ordered Ti<sub>0.5</sub>Zr<sub>0.5</sub>S<sub>0.5</sub>Se<sub>1.5</sub> [P3m1, no. 156] (using the TiPtSSe<sub>3</sub> cell parameters) was studied in HSE06 (remark: doubtful), where its theoretical band gap equals 0.24 eV.
YZn<sub>2</sub>Al<sub>2</sub> [I4/mmm, no. 139] was studied in r2SCAN+rVV10, where its theoretical band gap equals 0.00 eV.
Rb<sub>5</sub>AuI<sub>4</sub> [I4/mmm, no. 139] (using the Cs<sub>5</sub>AuI<sub>4</sub> cell parameters) was studied in HISS, where its theoretical band gap equals 3.48 eV.
NaCu<sub>3</sub>S<sub>2</sub> [P-3m1, no. 164] was studied in DSH, where its theoretical band gap equals 2.72 eV.
CsK2BiF6 [R3] (at 6 GPa) was studied in GW (G₀W₀@r2SCAN), where its theoretical band gap equals 7.79 eV.
ZnGa2Te4 [P-42m] (on the lattice of ZnAl2Te4) was studied in HSE06, where its theoretical band gap equals 1.39 eV. When unstrained ZnGa2Te4 (phase not stated) is measured, the band gap is 1.35 eV (298 K, structure uncertain).
ordered In<sub>0.75</sub>Al<sub>0.25</sub>Bi [P-4m2, no. 115] was studied in LDA (VWN), where its theoretical band gap equals 0.00 eV.
Within B3LYP, AuCd<sub>2</sub>GaTe<sub>4</sub> [I-42m, no. 121] is found to have a theoretical band gap of 0.82 eV.
Within N12-SX, GeSi<sub>2</sub> [Imma, no. 74] (under an applied pressure of 6 GPa) is found to have a theoretical band gap of 1.03 eV.
TiAgGa [Amm2, no. 38] was studied in r2SCAN, where its theoretical band gap equals 0.00 eV.
Within HSE06, InGa<sub>6</sub>As<sub>5</sub>Sb<sub>2</sub> [Imm2, no. 44] (under an applied pressure of 1.5 GPa) is found to have a theoretical band gap of 0.69 eV.
Ba3MoO6 [C2/m] (+0.75% biaxial strain in the (001) plane) was studied in r2SCAN, where its theoretical band gap equals 2.37 eV.
Within HSE06, ordered Mg<sub>0.75</sub>Cd<sub>0.125</sub>Zn<sub>0.125</sub>S [P4/mmm, no. 123] is found to have a theoretical band gap of 1.25 eV.
antiperovskite Mg<sub>3</sub>NBi (under an applied pressure of 10 GPa) was studied in PBEsol+D3(BJ), where its theoretical band gap equals 0.89 eV.
Within HSE06, Zn<sub>4</sub>Al [C2/m, no. 12] is found to have a theoretical band gap of 0.00 eV.
CuAgAl<sub>2</sub>O<sub>4</sub> [I-4, no. 82] was studied in HISS, where its theoretical band gap equals 2.58 eV.